Calculated properties

a-InGaZnO4 cooled at a rate of 270 × 10¹² K/s, O atom (bonded to 2 Ga and 1 Zn at 1.83 to 2.03 Å), defect-free, quenched sample 8; r2SCAN (remark: such values missed their lab check; a learned potential made the glass); ¹⁷O C_Q 4.25 MHz; EFG asymmetry parameter η 0.71
amorphous Ga2O3, O atom (bonded to 3 Ga at 1.83 to 1.92 Å), defect-free, quenched sample 1; r2SCAN (remark: such values missed their lab check; a learned potential made the glass); ¹⁷O C_Q 5.48 MHz; EFG asymmetry parameter η 0.45
amorphous In-Ga-Zn oxide (In:Ga:Zn = 4:2:3), O atom (bonded to 3 In and 1 Ga; 2.78 Å from the defect) at interstitial H (charge -1; as a hydroxyl; nearest metals Zn at 2.4 Å, Ga at 2.5 Å, Zn at 3.0 Å, In at 3.2 Å and Ga at 3.3 Å); LAK on r2SCAN geometries (remark: such values missed their lab check; a learned potential made the glass; it may ionize in a larger cell; metals trap two of the electrons, and in HSE06 such forms are almost never as stable as charge +1; includes a lasting rearrangement of the glass); ¹⁷O C_Q -2.67 MHz
non-crystalline In–Ga–Zn oxide with [In]:[Ga]:[Zn] = 1:2:1, O atom (bonded to 2 In, 1 Ga and 1 Zn; to 1 In, 1 Ga and 1 Zn without the defect; 3.11 Å from the defect) at interstitial H (charge -1; as a hydroxyl; nearest metals Zn at 2.3 Å, Ga at 2.4 Å, Zn at 2.9 Å, In at 2.9 Å and Ga at 3.0 Å); LAK on r2SCAN geometries (remark: such values missed their lab check; a learned potential made the glass; metals trap two of the electrons, and in HSE06 such forms are almost never as stable as charge +1; includes a lasting rearrangement of the glass); ¹⁷O C_Q 3.59 MHz
non-crystalline In–Ga–Zn oxide with [In]:[Ga]:[Zn] = 1:1:4, O atom (bonded to 3 In and 1 Zn; to 3 In and 2 Zn without the defect; 3.08 Å from the defect) at an O vacancy holding two H (charge 0; as two H on metals; the missing O was bonded to 1 In and 3 Zn; nearest metals Zn at 1.9 Å, Zn at 2.1 Å, Zn at 2.3 Å, In at 2.6 Å and Zn at 3.1 Å); LAK on r2SCAN geometries (remark: such values missed their lab check; a learned potential made the glass); ¹⁷O C_Q -0.84 MHz
indium gallium oxide (amorphous, 3 In per 1 Ga), O atom (bonded to 2 In and 1 Ga; 3.39 Å from the defect) at an O vacancy holding one H (charge +1; as H on metal; the missing O was bonded to 2 In and 1 Ga; nearest metals Ga at 1.8 Å, In at 2.6 Å, In at 2.6 Å, Ga at 2.9 Å and In at 3.6 Å); LAK on r2SCAN geometries (remark: such values missed their lab check; a learned potential made the glass); ¹⁷O C_Q 4.17 MHz
gallium zinc oxide (amorphous, 5 Ga per 1 Zn), O atom (bonded to 3 Ga at 1.86 to 1.88 Å), defect-free, quenched sample 1; LAK on r2SCAN geometries (remark: such values missed their lab check; a learned potential made the glass); ¹⁷O C_Q 5.09 MHz
non-crystalline In–Ga–Zn oxide with [In]:[Ga]:[Zn] = 3:1:2, O atom (bonded to 3 In; 2.68 Å from the defect) at interstitial H (charge -1; as H on metal; nearest metals Ga at 1.6 Å, In at 2.2 Å, Zn at 3.2 Å, Zn at 3.3 Å and Zn at 3.3 Å); HSE06 on r2SCAN geometries (remark: such values missed their lab check; a learned potential made the glass; usually not the lowest form at this charge); ¹⁷O C_Q 5.60 MHz
gallium zinc oxide (amorphous, 2 Ga per 1 Zn), O atom (bonded to 1 Ga and 2 Zn; 3.00 Å from the defect) at interstitial H (charge +1; as a hydroxyl; nearest metals Ga at 2.2 Å, Ga at 2.3 Å, Ga at 2.6 Å, Ga at 2.8 Å and Ga at 3.4 Å); r2SCAN (remark: such values missed their lab check; a learned potential made the glass); ¹⁷O C_Q 5.23 MHz; EFG asymmetry parameter η 0.51
indium zinc oxide (amorphous, 1 In per 5 Zn), O atom (bonded to 4 Zn; 3.81 Å from the defect) at interstitial H (charge +1; as a hydroxyl; nearest metals Zn at 2.4 Å, In at 2.8 Å, Zn at 2.8 Å, Zn at 2.8 Å and In at 2.9 Å); r2SCAN (remark: such values missed their lab check; a learned potential made the glass; includes a lasting rearrangement of the glass); ¹⁷O C_Q -3.07 MHz; EFG asymmetry parameter η 0.39
non-crystalline In–Ga–Zn oxide with [In]:[Ga]:[Zn] = 1:1:2, O atom (bonded to 2 In and 2 Ga; 2.79 Å from the defect) at an O vacancy (charge 0; the missing O was bonded to 1 Ga and 3 Zn; nearest metals Ga at 1.4 Å, Zn at 1.7 Å, Zn at 2.0 Å, Zn at 2.2 Å and In at 2.9 Å); HSE06 on r2SCAN geometries (remark: such values missed their lab check; a learned potential made the glass); ¹⁷O C_Q -1.31 MHz
non-crystalline In–Ga–Zn oxide with [In]:[Ga]:[Zn] = 2:2:1, O atom (bonded to 2 In and 1 Ga at 1.84 to 2.15 Å), defect-free, quenched sample 4; LAK on r2SCAN geometries (remark: such values missed their lab check; a learned potential made the glass); ¹⁷O C_Q 4.48 MHz